Calculated properties

(110)-oriented CuCl surface, reaction Cu* + Cl* + pyridine(g) → Cu vacancy + CuCl(py)(g) (py = pyridine) at a top Cu atom (originally bonded to 3 Cl), 1.60 nm² surface cell | rev-vdW-DF2//r²SCAN+rVV10 (remark: not checked against measurements; the whole slab distorted, so it may not be the real surface) | overall reaction energy, normalised to the number of atoms removed 0.47 eV
β-ZrF4(100) slab with one ZrF4 unit added, reaction Zr* + 4 F* + 2 CO(g) → ZrF4(CO)2(g) at the added Zr atom (originally bonded to 6 F), 1.54 nm² surface cell | rev-vdW-DF2//r²SCAN+rVV10 (remark: not checked against measurements) | overall reaction energy, normalised to the number of atoms removed 0.86 eV
(001)-oriented SnF4 surface, reaction Sn* + 4 F* + 2 NH3(g) → Sn vacancy + SnF4(NH3)2(g) at a top Sn atom (originally bonded to 6 F), 1.65 nm² surface cell | HSE06-D3(BJ)//r²SCAN+rVV10 (remark: not checked against measurements) | overall reaction energy, normalised to the number of atoms removed 1.69 eV
amorphous ZrF4, reaction Zr* + 4 F* + 2 HI(g) → Zr vacancy + ZrF2I2(g) + 2 HF(g) at a top Zr atom (originally bonded to 6 F), 1.39 nm² cell | HSE06-D3(BJ)//r²SCAN+rVV10 (remark: r2SCAN+rVV10 missed its lab check on which materials etch; one site of one small amorphous model) | overall reaction energy, normalised to the number of atoms removed 3.18 eV
amorphous HfF4, reaction Hf* + 4 F* + 4 SiH4(g) → Hf vacancy + HfH4(g) + 4 SiH3F(g) at a top Hf atom (originally bonded to 6 F), 1.39 nm² cell | rev-vdW-DF2//r²SCAN+rVV10 (remark: r2SCAN+rVV10 missed its lab check on which materials etch; one site of one small amorphous model) | overall reaction energy, normalised to the number of atoms removed 7.24 eV
(10-10)-oriented LaCl3 surface, reaction La* + 3 Cl* + 3 C2H6(g) → La vacancy + La(C2H5)3(g) + 3 HCl(g) at a top La atom (originally bonded to 8 Cl), 1.96 nm² surface cell | r²SCAN+rVV10 (remark: this method missed its lab check on which materials etch) | overall reaction energy, normalised to the number of atoms removed 13.12 eV
fluorinated monoclinic ZrO2(-111), with 18.0 F per nm², reaction Zr* + 4 F* + DME(g) → Zr vacancy + ZrF4(DME)(g) (DME = 1,2-dimethoxyethane) at a top Zr atom (originally bonded to 6 F; already out on the surface, 6.4 Å from its lattice site), in a rebuilt form of the surface, 1.33 nm² cell | RPBE//r²SCAN+rVV10 (remark: not checked against measurements; the surface has many rebuilt forms, and lower ones may exist; the surface is metastable, as it has a lower form) | overall reaction energy, normalised to the number of atoms removed 0.45 eV
bulk MnCl2 in R-3m, etch reaction MnCl2(s) + H(Me2amd)(g) → MnCl(Me2amd)(g) + HCl(g) (Me2amd = N,N'-dimethylacetamidinate) | ωB97M-V//r²SCAN+rVV10 (remark: only r2SCAN+rVV10 has a lab check's verdict) | overall reaction energy, normalised to the number of atoms removed 2.82 eV